crystal, symmetry, case, method, result
SrPdPt2O6 (strontium palladium platinum oxide), Cmmm, "biaxial ε∥ = +3%, (100) plane", GGA-PBEsol, "density of states within about 0.2 eV of the Fermi level 0.293 states/eV per atom; energy relative to the unstrained cell 18.71 meV/atom; mean in-plane stress, positive in tension 7.697 GPa"
Mo2TiS3Se3, P3m1, at the lattice parameters of Hf2TiS3Se3, r²SCAN+rVV10, density of states within about 0.2 eV of the Fermi level 0.480 states/eV per atom
Sr-Pt-Pd-Ga compound SrPtPdGa2, I-4m2, -, GGA-PBEsol, density of states within about 0.2 eV of the Fermi level 0.509 states/eV per atom; elastic constant C11 101.4 GPa; elastic constant C12 55.38 GPa; elastic constant C13 78.70 GPa; elastic constant C33 117.7 GPa; elastic constant C44 47.91 GPa
La-Ni-Ga compound LaNiGa3, I4mm, -, AM05, density of states within about 0.2 eV of the Fermi level 0.497 states/eV per atom